First-principles data

r2SCAN run on TlNO₂ (thallium(I) nitrite) in C2/c, monoclinic finished: calculated density = 5.05 g/cc, energy above the convex hull of competing phases = 175 meV atom⁻¹, atomization energy per atom = 3.54 eV atom⁻¹ [lab value: TlNO2 (CsCl type, Pm-3m): density = 5.7 g/cm³ (single crystal, displacement in xylene)]
r2SCAN+rVV10 fit to orders run on Ba₂Ca₃Gd₂Te₈ in P2, monoclinic, transition: Curie finished: Curie-Weiss temperature from energy mapping = -19 K, magnon bandwidth from energy mapping = 2 meV